Calculated properties

formula & case & theory & remark & shortest W_ads–Ge_surf bond distance [Å] & shortest F_ads–Ge_surf bond distance [Å] & largest-magnitude change in W-F bond length on adsorption (signed) [Å] \\
\hline
WF₆ adsorbed on the clean, buckled-dimer Ge(100)-p(2×2) surface & 0.78 intact molecules per nm² & r2SCAN+rVV10 & partly dissociated, with a bond stretched by over 18% & 2.71 & 1.91 & 0.404 \\